{"compound": "ZrSe2I2", "system": "Te substituting for Se (site 1 of 2) in a sheet, 1 in 12", "method": "HSEsol", "remark": "doubtful", "ionization potential [eV]": 6.38}
{"compound": "AcAt3 (0001) surface", "space_group": "P6_3/m, #176", "system": "9.8 Å film", "method": "DFT-PBEsol", "ionization potential [eV]": 5.56}
{"compound": "zirconium dibromide (10-11) surface", "space_group": "R-3, #148", "system": "14.5 Å film", "method": "vdW-DF-cx", "ionization potential [eV]": 4.55}
{"compound": "IrNaK2H6 (110) surface", "space_group": "Fm-3m, #225", "system": "5.7 Å film", "method": "DFT-r2SCAN", "ionization potential [eV]": 4.04}
{"compound": "ZrHf2S4Se2", "system": "vanadium dopant on a Zr site in a sheet, 1 in 4", "method": "DFT-r2SCAN", "ionization potential [eV]": 6.37}
{"compound": "Bi3AsTe3", "space_group": "P21/m", "system": "(010) surface, 8.6 Å film", "method": "BLYP", "ionization potential [eV]": 4.38}
{"compound": "zirconium germanate (010) surface", "space_group": "P2_1/c, #14", "system": "7.0 Å film", "method": "DFT-r2SCAN", "ionization potential [eV]": 7.74}
{"compound": "CoTeI", "space_group": "P2_1/m, #11", "system": "sheet, 1 layer", "method": "TASK", "ionization potential [eV]": 5.05}
{"compound": "beryllium diphosphide (001) surface", "space_group": "P4_12_12, #92", "system": "4.2 Å film", "method": "MS2", "ionization potential [eV]": 5.63}
{"compound": "MgBaO2 (010) surface", "space_group": "Pnma, #62", "system": "8.7 Å film", "method": "DFT (LDA)", "ionization potential [eV]": 3.52}
{"compound": "InCuSrSe3 (010) surface", "space_group": "P2_1/m, #11", "system": "10.1 Å film", "method": "DFT-r2SCAN", "ionization potential [eV]": 5.08}
{"compound": "Cd3S2Te (11-20) surface", "space_group": "P3m1, #156", "system": "4.3 Å film", "method": "HISS+SOC", "ionization potential [eV]": 6.54}